Computed values

Crystal, Symmetry, Theory, Remark, E(lowest non-FM order) − E(FM) [meV per magnetic atom]
KY2FeS5, P3m1, r²SCAN, -, -327
La2LiO6Ru, R-3, r²SCAN+rVV10, -, -29
Li3Ni4O8, C2/m, r²SCAN+U, the magnetic order is undecided, -6
Ir3Si4V9, Pmm2, r²SCAN, -, -3
F2V, P-3m1, r²SCAN+rVV10, -, -16
CuF5Mn, P-1, r²SCAN, -, -44
Cr2O4(OH)·H2O, P1, r²SCAN, -, -12.8
F6Ni2Sr, I-42m, r²SCAN, -, -101
HfIrK2O6, Fm-3m, r²SCAN, -, -144
FeO4Os, I41md, r²SCAN+U, -, -110
O5SiV2, Fddd, r²SCAN+U, -, -101
BaMnO6Tc2, P42mc, r²SCAN+U, -, -188